Simulation summary

Formula, Space group, Case, Method, Result
ScTiGe, "P4/nmm, #129", -, rSCAN, V/N 18.5 Å³/atom
Ba2AgIrS4, "C2/m, #12", superlattice period 1 + 1, HSE12+SOC, V/N 26.5 Å³/atom
Cd2OTe, "I-42d, #122", -, SevenNet-l3i5 (machine-learned potential), heat of formation -0.66 eV/atom
ordered Ta0.5Nb0.5B2, "P6/mmm, #191", superlattice period 2 + 2, BEEF-vdW, incompressibility 297 GPa
Ta2Nb2FePt, "Cmme, #67", superlattice period 1 + 1, TASK, computed electronic band gap 0.00 eV
NbWGa, I4mm, -, r²SCAN, V/N 16.3 Å³/atom
Ni2AsSe2, -, "sheet, two layers, parallel, Se over Se", HSE06+D3(BJ), mean density of states in a window of roughly ±0.2 eV centred on E_F 0.286 states/eV per atom
Ti3Ag3Pt2, "R-3m, #166", superlattice period 1 + 1, r²SCAN, heat of formation -0.21 eV/atom